Calculated properties

Fm-3m Cu(100) deposited on Fdd2 Y<sub>3</sub>Ge<sub>5</sub>(011) was studied in r2SCAN+rVV10, where its work of separation equals 2.36 J/m², its shortest distance across equals 2.40 Å and its contact potential equals 0.176 eV.

the Hf<sub>3</sub>Si<sub>2</sub>/InAs(110) contact was studied in r2SCAN with HSE06 band edges (remark: this method failed a lab check: a barrier's change between two contacts on one III–V crystal; this method failed a lab check: a barrier's change between two nitrides or other such compounds on Si or Ge), where its electron barrier equals -0.461 eV and its hole barrier equals 0.710 eV.